DFT results

When AgGaSbCl (11-20) [#160] (slab thickness = 4.4 Å) is calculated with PBE+rVV10L (remark: doubtful: it includes the strain energy of another functional's geometry), the surface energy is 0.28 J/m2.
When BaSrF$_2$Cl$_2$ [#74] is calculated with PBE+SOC (remark: doubtful: it includes the strain energy of another functional's geometry), the energy of mixing from BaFCl and SrFCl in the P4/nmm structure is 11.76 meV/atom.
We ran PBE on CsCl-type NiMn (110) (slab thickness = 6.1 Å) and found that its density of states within about 0.2 eV of the Fermi level is 0.772 states/eV per atom, its spin polarisation near the Fermi level is -13.47 % and its largest spin moment on one atom is 3.563 μB.
We ran PBEsol on Al replacing Si in SiCO$_4$ [#20] (on 1 of 4 sublattice sites) and found that its net spin moment of the cell is 0.967 μB and its largest spin moment on one atom is 0.124 μB.
We ran PBE on AgCuAl$_2$ (11-20) [#160] (slab thickness = 8.6 Å) and found that its surface energy is 0.97 J/m2.
When neutral interstitial O in niobyl phosphate (NbPO$_5$) [#129] (28-atom simulation cell) is calculated with HSE06, the computed widest gap near the Fermi level is 3.651 eV and the computed gap between filled and empty levels is 3.651 eV.
We ran optB88-vdW on a two-dimensional crystal of ScSbSeTe$_2$ (remark: doubtful) and found that its ionization potential is 5.85 eV.
We ran PBE+D3(BJ) on neutral S on the Mo site (next to 6 Se) in MoSSe [#187] (supercell size: 24 atoms, reference: pure elements) and found that its formation energy is 5.01 eV.
We ran PBEsol on GaAs [I-4m2] (under +3% of biaxial strain in the (001) plane) and found that its lattice constant a is 4.127 Å.
When Cr2Te3 [R-3] is calculated with PET-OMat-S (machine-learned potential), the formation energy is -0.21 eV/atom.
We ran GFN1-xTB (tight binding) on SnSi3GeC3 [Cm] (remark: doubtful: the cell and its end members may not have kept one structure) and found that its energy of mixing from SnSi3Ge4 and SnSi3C4 in the Cm structure is 20.93 meV/atom.
When the (10-11) surface of CaMg2Sb2 [P-3m1] (17.7 Å film) is calculated with r²SCAN, the surface energy is 0.83 J/m2.
We ran PBEsol on W$_2$MoN$_3$ [#38] (+1% biaxial strain in the (001) plane ({10-10} of the parent hexagonal lattice)) and found that its density of states within about 0.4 eV of the Fermi level is 0.539 states/eV per atom.
When monoclinic indium digermanate (110) (slab thickness = 16.0 Å) is calculated with HSE06@PBE, the electron affinity is 5.60 eV.
When SnGe$_2$C$_3$ [#156] is calculated with PBEsol, the lattice constant a is 3.347 Å, the lattice constant c is 8.221 Å, the density is 6.247 g/cm³, the mean distance to the nearest neighbour is 2.004 Å and the mean distance from Ge to its 4 nearest neighbours is 2.019 Å.
We ran PET-MAD-S 1.6 (machine-learned potential) on ScAlN$_2$ (11-20) [#166] (slab thickness = 4.6 Å) and found that its surface energy is 3.28 J/m2.